Simulation summary

r2SCAN+rVV10 predicts that Rb3Bi3UTe8 (space group R-3m, rhombohedral) has an average Bader volume per Rb atom of 30.7 Å³, an average Bader volume per Bi atom of 26.5 Å³, an average Bader volume per U atom of 23.2 Å³ and an average Bader volume per Te atom of 48.6 Å³.